Computed values

We ran r2SCAN + spin-orbit coupling on BaCuLaSe₃ (Pnma, No. 62) and found that its valence-band spin splitting Δv is 0.00 meV, its valence-band linear Rashba/Dresselhaus spin-splitting coefficient is 0.00 eV Å, its spin splitting ΔCB is 0.00 meV and its linear spin-splitting coefficient of the conduction band is 0.00 eV Å.